compound & functional & remark & effective work function [eV] \\
\hline
Sn on amorphous Al2O3 & r2SCAN meta-GGA & a learned potential made the glass; this method failed a lab check: effective work function on HfO₂ & 4.240 \\